Task: estimate the DFT (r2SCAN) result for Ga4Se3 (gallium selenide) (Pnnm).
Answer: energy separation ΔE to the next valence band 0.15 eV

Q: What does r2SCAN+U give for KNpSnCl6 (potassium neptunium tin chloride) (P-31c)?
A: The volume magnetization μ0M is 0.15 T.

Task: estimate the DFT (r2SCAN) result for CaLa2Pt4Ga3 intermetallic (P-4m2).
Answer: CIELAB lightness L* 72, a* (CIELAB colour) -2, b* (CIELAB color) 4 and C* (CIELAB color) 4

Q: What does r2SCAN+rVV10 give for ordered TiSe0.5S1.5 (R-3m)?
A: The Drude plasma energy ħΩ_p is 0.70 eV, the Fermi velocity vF (rms) is 2.47 ×10⁵ m/s, the ρλ is 270 ×10⁻¹⁶ Ω m², the minimum plasma frequency is 0.27 eV, the maximum Drude plasma frequency is 0.84 eV and the ρ0λ along the best axis is 197 ×10⁻¹⁶ Ω m².

Task: estimate the DFT (r2SCAN) result for VRh6Ga intermetallic (P4/mmm).
Answer: reflectance at 450 nm 73 %, reflectance at 550 nm 75 %, reflectance at 633 nm 74 % and reflectance at 650 nm 74 %

Q: What does DFT (r2SCAN) give for Pd8GaSn2 (Immm)?
A: The reflectance at 450 nm is 57 %, the reflectance at 550 nm is 61 %, the reflectance at 633 nm is 62 % and the reflectance at 650 nm is 63 %.

Task: estimate the r2SCAN+rVV10 result for La3AuSiSe7 (P63).
Answer: band gap pressure coefficient -21.2 meV/GPa, calculated band gap volume deformation potential 1.28 eV, calculated dE_g^dir/d ln V 0.59 eV and K 60.5 GPa

Task: estimate the DFT (r2SCAN) result for NbO9RbSi3 (P-6c2).
Answer: minimum Si–O interatomic distance 1.61 Å, minimum Nb–O interatomic distance 1.97 Å and minimum Rb–O interatomic distance 2.96 Å